Simulation summary

Task: estimate the r2SCAN+rVV10 result for TaNi₂Sb₂ (space group Pnma).
Answer: plasma frequency ωp 4.00 eV, rms electron group velocity at EF 4.91 ×10⁵ m/s, electrical resistivity times electron MFP 16.2 ×10⁻¹⁶ Ω m², smallest intraband plasma frequency 1.03 eV, largest principal plasma frequency 6.22 eV and resistivity–mean free path product along the best axis 7.03 ×10⁻¹⁶ Ω m²

Q: What does r2SCAN meta-GGA give for LaMgZn5 (space group Pnma)?
A: The plasma frequency ωp is 3.05 eV, the rms electron group velocity at EF is 3.88 ×10⁵ m/s, the electrical resistivity times electron MFP is 22.1 ×10⁻¹⁶ Ω m², the smallest intraband plasma frequency is 2.73 eV, the largest principal plasma frequency is 3.45 eV and the resistivity–mean free path product along the best axis is 17.8 ×10⁻¹⁶ Ω m².

Task: estimate the r2SCAN meta-GGA result for MnAuAl (space group P4/mmm).
Answer: plasma frequency ωp 5.92 eV, rms electron group velocity at EF 7.89 ×10⁵ m/s, electrical resistivity times electron MFP 12.2 ×10⁻¹⁶ Ω m², smallest intraband plasma frequency 5.52 eV, largest principal plasma frequency 6.11 eV and resistivity–mean free path product along the best axis 10.8 ×10⁻¹⁶ Ω m²

Q: What does r2SCAN meta-GGA give for TiVMnCo (space group P4mm)?
A: The plasma frequency ωp is 3.56 eV, the rms electron group velocity at EF is 2.76 ×10⁵ m/s, the electrical resistivity times electron MFP is 12.6 ×10⁻¹⁶ Ω m², the smallest intraband plasma frequency is 3.46 eV, the largest principal plasma frequency is 3.75 eV and the resistivity–mean free path product along the best axis is 11.5 ×10⁻¹⁶ Ω m².

Q: What does r2SCAN meta-GGA give for Hf₄Ni₂S (space group C2/m)?
A: The plasma frequency ωp is 3.31 eV, the rms electron group velocity at EF is 3.59 ×10⁵ m/s, the electrical resistivity times electron MFP is 17.3 ×10⁻¹⁶ Ω m², the smallest intraband plasma frequency is 2.37 eV, the largest principal plasma frequency is 4.24 eV and the resistivity–mean free path product along the best axis is 11.5 ×10⁻¹⁶ Ω m².

Task: estimate the r2SCAN meta-GGA result for LaRuSn (space group Pnma).
Answer: plasma frequency ωp 3.27 eV, rms electron group velocity at EF 3.85 ×10⁵ m/s, electrical resistivity times electron MFP 19.1 ×10⁻¹⁶ Ω m², smallest intraband plasma frequency 2.79 eV, largest principal plasma frequency 3.97 eV and resistivity–mean free path product along the best axis 12.4 ×10⁻¹⁶ Ω m²

Q: What does r2SCAN meta-GGA give for Y₃Au₂ (space group P4/mbm)?
A: The plasma frequency ωp is 2.11 eV, the rms electron group velocity at EF is 1.98 ×10⁵ m/s, the electrical resistivity times electron MFP is 24.1 ×10⁻¹⁶ Ω m², the smallest intraband plasma frequency is 1.93 eV, the largest principal plasma frequency is 2.42 eV and the resistivity–mean free path product along the best axis is 19.9 ×10⁻¹⁶ Ω m².

Q: What does r2SCAN meta-GGA give for AgGaAl₂ (space group C2/c)?
A: The plasma frequency ωp is 8.52 eV, the rms electron group velocity at EF is 11.9 ×10⁵ m/s, the electrical resistivity times electron MFP is 8.46 ×10⁻¹⁶ Ω m², the smallest intraband plasma frequency is 8.18 eV, the largest principal plasma frequency is 8.98 eV and the resistivity–mean free path product along the best axis is 7.75 ×10⁻¹⁶ Ω m².

Task: estimate the r2SCAN meta-GGA result for La8IrPd2 (space group C2/m).
Answer: plasma frequency ωp 2.16 eV, rms electron group velocity at EF 2.58 ×10⁵ m/s, electrical resistivity times electron MFP 29.1 ×10⁻¹⁶ Ω m², smallest intraband plasma frequency 2.04 eV, largest principal plasma frequency 2.23 eV and resistivity–mean free path product along the best axis 27.0 ×10⁻¹⁶ Ω m²

Task: estimate the r2SCAN+rVV10 result for Ag2ZnCl5 (space group C2/c).
Answer: plasma frequency ωp 1.10 eV, rms electron group velocity at EF 1.47 ×10⁵ m/s, electrical resistivity times electron MFP 76.0 ×10⁻¹⁶ Ω m², smallest intraband plasma frequency 0.40 eV, largest principal plasma frequency 1.77 eV and resistivity–mean free path product along the best axis 35.6 ×10⁻¹⁶ Ω m²

Task: estimate the r2SCAN meta-GGA result for MgPd₄Pt (space group Cmmm).
Answer: plasma frequency ωp 4.44 eV, rms electron group velocity at EF 3.25 ×10⁵ m/s, electrical resistivity times electron MFP 10.4 ×10⁻¹⁶ Ω m², smallest intraband plasma frequency 4.06 eV, largest principal plasma frequency 4.67 eV and resistivity–mean free path product along the best axis 9.39 ×10⁻¹⁶ Ω m²

Task: estimate the r2SCAN meta-GGA result for Au₆Sn₂Bi (space group C2/c).
Answer: plasma frequency ωp 3.92 eV, rms electron group velocity at EF 6.00 ×10⁵ m/s, electrical resistivity times electron MFP 20.6 ×10⁻¹⁶ Ω m², smallest intraband plasma frequency 3.68 eV, largest principal plasma frequency 4.27 eV and resistivity–mean free path product along the best axis 18.1 ×10⁻¹⁶ Ω m²